Simulation summary

compound  space group  functional  E_form [eV/atom]
Sc₂HfPd  P4/mmm  MS2  -0.4
SnPtTe₄  Imma  SG4  -0.2
Zn2Al2SiGeO8F2  C2  SevenNet-0+D3(BJ) (machine-learned potential)  -2.4
Cd₃MgS₂Te₂  R3m  PBEsol  -0.6
Ti₂MoNi  P4/mmm  LDA  -0.3
Sc₂Cu₂In  P4/mbm  PBEsol  -0.4
Ge₂SSe₃  Cm  r2SCAN+D3(BJ)  -0.3
LiMgPtSb  F4̄3m  rMS-RPBEl  -0.6